Calculated properties

Compound  Symmetry  Case  Theory  Result
Σ5 (001) twist grain boundary in rock-salt TiC  -  -  r2SCAN meta-GGA  shortest C–C interatomic distance 1.51 Å; d_min(C-Ti) 2.03 Å; shortest Ti–Ti interatomic distance 2.64 Å
gaseous iBu⁺  -  singlet, rearranged, cation of: isobutyl radical  ωB97X-D3(BJ)  shortest C-C distance 1.464 Å; d_min(C–H) 1.098 Å
the (30-31) twin boundary in WC-type WC  -  -  r2SCAN meta-GGA  shortest C–C interatomic distance 1.49 Å; d_min(C-W) 2.11 Å; shortest W–W interatomic distance 2.67 Å
Sc4C3  I-43d  -  rev-vdW-DF2  minimum C-C distance 3.354 Å; shortest C-Sc interatomic distance 2.250 Å; minimum Sc-Sc distance 2.950 Å